tetragonal Ir5ZnAl4 [P4/mmm] / r2SCAN / calculated electronic band gap E_g with SOC included: 0.00 eV